With DFT (LDA), we obtain for lautite (CuAsS) (-1% equibiaxial strain in (010)) a density of states within about 0.4 eV of the Fermi level of 0.117 states/eV per atom, an energy relative to the unstrained cell of 1.880 meV/atom and a mean in-plane stress, positive in tension of -1.411 GPa.
Calculations on NbRu2IrO8 (Cmm2) (+2% uniaxial strain along [001], other dimensions held) with DFT (PBE) yield a density of states within about 0.4 eV of the Fermi level of 0.477 states/eV per atom.
With optB86b-vdW, we obtain for TaW2MoS8 (Pmm2) a density of states within about 0.4 eV of the Fermi level of 0.222 states/eV per atom.
Calculations on TaNb2W3C5 (Cm) (-1% biaxial strain in the (010) plane) with DFT (PBEsol) yield a density of states within about 0.4 eV of the Fermi level of 0.383 states/eV per atom, an energy relative to the unstrained cell of 4.635 meV/atom and a mean in-plane stress, positive in tension of -6.008 GPa.
Calculations on trigonal Sn6CuPd5 (#164) with MS2 yield a density of states within about 0.4 eV of the Fermi level of 0.392 states/eV per atom.
With DFT (PBE), we obtain for trigonal Cr4Mo4CN7 (#156) (+1.6% equibiaxial strain in (0001)) (remark: doubtful) a density of states within about 0.4 eV of the Fermi level of 0.611 states/eV per atom, an energy relative to the unstrained cell of 9.413 meV/atom and a mean in-plane stress, positive in tension of 10.02 GPa.
Calculations on tetragonal NbAlPbLaO6 (#129) with DFT (PBE) yield a density of states within about 0.4 eV of the Fermi level of 0.268 states/eV per atom and an energy relative to the F-43m order of -22.13 meV/atom.
Calculations on orthorhombic Ni2FeMo (#47) with revTPSS yield a density of states within about 0.4 eV of the Fermi level of 0.922 states/eV per atom and a largest spin moment on one atom of 2.414 μB.
Calculations on monoclinic NiHfSi4 (#13) (at p = 6 GPa) with DFT (PBEsol) yield a density of states within about 0.4 eV of the Fermi level of 0.329 states/eV per atom.
With DFT (PBEsol), we obtain for Hf2VN3 (P-3m1) (-2.4% biaxial strain in the (11-20) plane) a density of states within about 0.4 eV of the Fermi level of 0.453 states/eV per atom, an energy relative to the unstrained cell of 17.15 meV/atom and a mean in-plane stress, positive in tension of -11.69 GPa.
Calculations on hexagonal Mn2Ti (#194) with rSCAN yield a density of states within about 0.4 eV of the Fermi level of 1.220 states/eV per atom.
Calculations on hexagonal MnSb (manganese monoantimonide) (#194) (Pnma symmetry before optimization) with DFT (PBEsol) yield a density of states within about 0.4 eV of the Fermi level of 0.819 states/eV per atom, a spin polarisation near the Fermi level of -30.04 %, a largest spin moment on one atom of 2.910 μB and an energy relative to the P63/mmc structure of 1.47 meV/atom. Experiment gives MnSb (P63/mmc) an ordered moment of 3.3 μB (NiAs type, powder, for Mn, 293 K, magnetic form factor extrapolated to zero scattering vector, neutron diffraction).
With DFT (PBE), we obtain for orthorhombic Co5Fe6V (#65) (strained +4.5% in shear between [100] and [010]) (remark: doubtful) a density of states within about 0.4 eV of the Fermi level of 0.792 states/eV per atom, a spin polarisation near the Fermi level of -43.80 %, a largest spin moment on one atom of 2.792 μB, an energy relative to the unstrained cell of 8.875 meV/atom and a shear stress of 5.488 GPa.
Calculations on trigonal WNb2TaC2 (#156) (P3m1-ordered, unlike-pair fraction 20%) with optB86b-vdW yield a density of states within about 0.4 eV of the Fermi level of 0.392 states/eV per atom.
With vdW-DF, we obtain for Hf3Sn2Se6Te4 (P3m1) (on the lattice of Hf3Ti2Se6Te4) a density of states within about 0.4 eV of the Fermi level of 0.349 states/eV per atom.
Calculations on monoclinic PbSi5C2Ge4 (#8) with rSCAN yield a density of states within about 0.4 eV of the Fermi level of 0.049 states/eV per atom.